Calculated properties

[r2SCAN] barium orthogermanate (Pna2₁): calculated electronic band gap = 4.88 eV
[r2SCAN] tricobalt boride (Pnma), (011)-oriented surface: γ_surf = 2.69 J/m^2
[r2SCAN+rVV10] V₅Mo₄Al (C2/m) (remark: 52% if the elements aren't told apart): largest {hkl} Wulff area fraction = 16 %
[r2SCAN] LiCu₆Au₁₂ (R-3), (11-20)-oriented surface: γ_surf = 1.06 J/m^2